Simulation summary

Compound	Symmetry	Case	Theory	Remark	Result
aqueous conversion of [FeCl3(H2O)3] (distorted octahedral, sextet) to [FeCl3(H2O)2] (trigonal bipyramidal, sextet)	-	balanced by liquid water	LC-ωPBE-D3(BJ)/SMD//B3LYP-D4 with no outer waters	not checked against measurements	standard Gibbs energy change at 25 °C 2.7 kJ/mol
gas-phase dissociative electron attachment e⁻ + AlH(nPr) → AlH⁻ + nPr	-	-	CCSD(T)//ωB97X-D3(BJ)	not checked against measurements	E_th (thermochemical, 0 K) 1.51 eV
cubic lanthanum(III) oxide	No. 206	bismuth substitutional on lanthanum (BiLa), on the 8a site with 6 O neighbours at a mean 2.45 Å	DFT (r2SCAN)	-	bismuth Bader net charge at a total defect charge of +2 2.50 e; bismuth Bader net charge at a total defect charge of 0 1.87 e; bismuth Bader net charge at a total defect charge of -2 0.67 e
the reaction Hacac* → acac* + H* on Mo(111)	-	Hacac: acetylacetone (enol), acac: acetylacetonate	harmonic transition-state theory on r²SCAN+rVV10//rev-vdW-DF2	the same calculation in rev-vdW-DF2 missed its lab check on barriers	log10(k_1/s⁻¹), forward step, T = 200 °C 9.9; log10(k_1/s⁻¹), forward step, T = 300 °C 10.6; log10(k_1/s⁻¹), forward step, T = 400 °C 11.0; log10 of the reverse rate constant in s⁻¹ at 300 °C, per site at unit coverages -0.9; log10 of the reaction probability per incident gas molecule at 300 °C 0.0
rutile TiO2 with 2 Mg for Ti and 2 O vacancies in 8 formula units	-	lowest arrangement found, stress-free, space group P1, the ideal rutile cell's axes a ≤ b	r²SCAN+rVV10	not checked against measurements; the rutile cell is probably only metastable	lattice parameter a 4.557 Å; b lattice parameter 4.638 Å; c-axis length 3.044 Å; V/Z 32.15 Å³; largest cell-angle deviation Δθ_max from 90° 1.4 °
gas-phase ligand exchange Mo(CH2CHCH2)Cp(CO)2 + AlH3 → MoH(CH2CHCH2)(CO)2 + AlH2Cp	-	-	transition-state theory with Eckart tunneling on PBE0-D3(BJ)//ωB97X-D3(BJ)	not checked against measurements; in ωB97M-V at 300 °C it's limited by the products' separation, so only an upper bound	log10(k_∞/cm³ molecule⁻¹ s⁻¹) at 100 °C -33.7; log10(k_∞/cm³ molecule⁻¹ s⁻¹) at 200 °C -27.8; log10(k_∞/cm³ molecule⁻¹ s⁻¹) at 300 °C -24.0; log10(k_∞/cm³ molecule⁻¹ s⁻¹) at 400 °C -21.3
rutile SnO2	P42/mnm	As on Sn's site, charge +1, no free-carrier scattering, averaged over directions	HSE06 (partly with r²SCAN force constants) + T-matrix and Boltzmann transport	the same calculation in r2SCAN missed its lab check on dopants that give free carriers; the defect's scattering is probably a little low	κ_lat(300 K) at a defect concentration of 1×10¹⁷ cm⁻³ 47.7 W m-1 K-1; 300 K lattice thermal conductivity at a defect density of 1E18 cm-3 47.6 W m-1 K-1; phononic thermal conductivity at 300 K with 1 × 10¹⁹ defects per cubic centimetre 46.8 W m-1 K-1; phonon thermal conductivity at 300 K and a defect density of 1 × 10²⁰ cm⁻³ 40.9 W m-1 K-1; lattice thermal conductivity at 300 K for a defect concentration of 1 × 10²¹ cm⁻³ 24.2 W m-1 K-1
melt-quenched amorphous InGaZnO₄ (quench rate 3 K/ps)	-	Ga atom (with a share of the trapped electrons; neighbours O at 1.90, 1.94 and 1.97 Å; nearest metal In at 2.71 Å; 1.58 Å from the defect) at an O vacancy holding one H (charge -1; as H on metal; the missing O was bonded to 1 In and 2 Ga; nearest metals Ga at 1.6 Å, In at 1.6 Å, Ga at 2.2 Å, In at 3.1 Å and Ga at 3.6 Å)	DFT (r2SCAN)	not checked against measurements; a learned potential made the glass; metals trap two of the electrons, and in HSE06 such forms are almost never as stable as charge +1; without the cell's charged background, about 0.2 eV higher per unit of positive charge; with the core hole its sign may differ	initial-state Ga 1s core-level binding energy shift relative to the Ga average in the defect-free film 0.12 eV; change in the atom's initial-state Ga 1s binding energy on introducing the defect -0.29 eV
gas-phase reaction Ru(EtCp)2 + Si(NH2)4 → Ru(NHSi(NH2)3)(EtCp) + EtCpH	-	second reactant: a molecular model of an amino group; surface modeled: silicon nitride; EtCpH: 1-ethylcyclopentadiene	PW6B95-D3(BJ)//ωB97X-D3(BJ)	not checked against measurements; the saddle lies below the separated products; another of the model's groups binds in the highest saddle, which may lie too low	ΔH‡(298 K) relative to separated reactants on the singlet surface 196.0 kJ/mol
TaIr	Pmma	r2SCAN structure, axes b < c < a	hybrid DFT (HSE06)	-	ballistic-limit conductance per cross-sectional area, current crossing the (111) plane 0.952 ×10¹⁵ S/m²
In-Ga-O in the amorphous phase (In:Ga at. ratio 1:5)	-	O atom (neighbours Ga at 1.87 Å (which has 4 O), Ga at 1.89 Å (4 O), In at 2.11 Å (5 O); 2.23 Å from the defect) at an O vacancy (charge 0; the missing O was bonded to 3 Ga; nearest metals Ga at 1.5 Å, Ga at 1.6 Å, Ga at 2.3 Å, In at 3.1 Å and Ga at 3.4 Å)	LAK ΔSCF on r²SCAN geometries	not checked against measurements; a learned potential made the glass	ΔBE(O 1s) relative to the O mean in the defect-free film 0.48 eV
β-trisilicon tetranitride	-	nitrogen on the silicon site (NSi), charge 0, spin 1/2, about C1 symmetry, nucleus: Si with 4 N at 1.72 to 1.79 Å, 2.76 Å from the atom with the most spin	DD-PBE0 on HSE06 geometries	-	integrated spin magnetization in the atom's Voronoi volume 0.009 electrons